Cd$_3$Zn$_3$Te$_5$Se (space group Cm), same cell size and shape as Pb$_3$Zn$_3$Te$_5$Se | rVV10 (remark: without LO-TO splitting) | top zone-centre optical mode: 231 cm-1
Ti$_3$NbAl$_2$Ru$_6$ (space group C2/m) | DFT (PBEsol) | D(E) averaged from about 0.4 eV below to about 0.4 eV above E$_F$: 0.379 states/eV per atom | G$_{Hill}$: 115.7 GPa | Young's modulus E in the Hill approximation: 298.2 GPa | highest Γ-point phonon frequency of the simulation cell: 335.6 cm-1 | mixing enthalpy with respect to P4/mmm TiNbRu$_2$ and P4/mmm TiAlRu$_2$: -66.64 meV/atom | Poisson's ratio ν$_H$ in the Hill approximation: 0.289